DFT results

We ran r²SCAN on the Sc4Ni3Ir(110) surface (space group Im-3m) (remark: on the ScNi side of (110), next to Ni and Sc) and found that its energy of CH4's fragments side by side in r2SCAN is -0.75 eV.
When the (110) surface of Ag3InGa2Se6 (space group I-4) is calculated with r²SCAN (remark: on the Ag3In2GaSe6 side of (110), C next to Ga, H to Se), the energy of CH4's fragments side by side in r2SCAN is 0.65 eV.